According to HSE06 hybrid DFT, Mg on Ga's site near the interface of amorphous SiO2 on amorphous InGaZnO4 (2.7 Å into the amorphous InGaZnO4 from interface 1) (remark: one site in one model; a metastable level; involves a charge at which the stack's own anions bond to each other; this method missed its lab check) has an ε(+1/0) − E_VBM, a-InGaZnO4 of 1.38 eV.
At the HISS level, substitutional C on an O site near the amorphous Al2O3/amorphous InGaZnO4 interface (2.8 Å into the amorphous InGaZnO4 from interface 1) (remark: one site in one model; one charge is only metastable; the glass itself may hold the carrier; includes a wider rearrangement of the stack; an unsure charge correction; the same calculation in HSE06 missed its lab check) shows an ε(+6/+4) − E_VBM, a-InGaZnO4 of 3.57 eV.